Computed values

We ran HSE06+D3 on Hf₂Zr₂S₇Se (P3m1) and found that its volume per atom is 23.3 Å³/atom.
When Rh₂Pd₃Pt₃ intermetallic (C222) is calculated with PET-OMAD-S (machine-learned potential), the E_f is 0.01 eV atom⁻¹.
When Mn₃Al₃SiGe₂ (Fmm2) is calculated with DFT (PBEsol), the computed VBM–CBM gap is 0.35 eV.
When Ba₂NiAl intermetallic (R3m) (using the Ba₂IrAl cell parameters) is calculated with DFT (PBEsol), the avg. NN distance rNN is 2.911 Å and the average Ni-site bond length (3 nearest neighbors) is 2.507 Å.
When Ag₉Cu intermetallic (P4/m) is calculated with hybrid DFT (HSE06), the density of electronic states g(E) within roughly 0.2 eV on either side of the Fermi level is 0.243 states/eV per atom.
When TlRbSn₂O₃ (thallium rubidium tin oxide) (R-3m) (using the CsRbSn₂O₃ cell parameters) is calculated with DFT (r2SCAN), the median energy of optical transitions is 4.130 eV.
When AcRuCoO₆ (actinium ruthenium cobalt oxide) (P312) (-2% (10-10) biaxial strain) is calculated with DFT (PBEsol), the density of electronic states g(E) within roughly 0.2 eV on either side of the Fermi level is 0.509 states/eV per atom, the spin polarisation near the Fermi level is 52.54 %, the maximum site-projected spin moment is 1.200 μB, the strain energy is 6.452 meV per atom and the average in-plane stress (tensile positive) is -3.748 GPa.
We ran DFT (PBEsol) on antiperovskite Sr3SnO (Pm-3m) (-1% biaxial strain in the (001) plane) and found that its volume per atom is 26.2 Å³/atom.
When Hg₂Be₃SSe₄ (R3m) is calculated with DFT (PBEsol), the volume per atom is 20.7 Å³/atom.
When C₂₀H₁₄S₂ (P2₁/c) is calculated with HSE06+D3, the shortest C nearest-neighbour distance is 1.081 Å and the maximum distance from C to its first-shell neighbors is 1.485 Å.
When CuAl (Pm-3m) is calculated with DFT (PBEsol), the E_f is -0.16 eV atom⁻¹. As measured, CuAl (η2, C2/m) has a formation enthalpy of -39.9 kJ/mol.
When MgYAg₂ intermetallic (P4/mmm) is calculated with hybrid DFT (HSE06), the density of electronic states g(E) within roughly 0.2 eV on either side of the Fermi level is 0.517 states/eV per atom and the avg. Fermi velocity vF is 6.029 10⁵ m/s.
When Li3MoO3H3 (R3) is calculated with vdW-DF, the E_f is -1.40 eV atom⁻¹.
When B₂PSb (I-42d) is calculated with Hartree-Fock, the computed lowest direct band-gap energy E_dir is 6.987 eV.
When Cu₂InAlSe₄ (copper indium aluminum selenide) (Ama2) is calculated with PET-OMat-S (machine-learned potential), the bulk modulus K is 56 GPa.
When Ni₆Al₅Ge (nickel aluminum germanide) (Cmmm) is calculated with DFT (r2SCAN), the mass per unit volume is 6.573 g/cm^3, the avg. NN distance rNN is 2.468 Å, the unit-cell parameter a is 4.049 Å, the b-axis lattice constant is 12.15 Å, the c is 5.749 Å and the average Ge-site bond length (8 nearest neighbors) is 2.464 Å.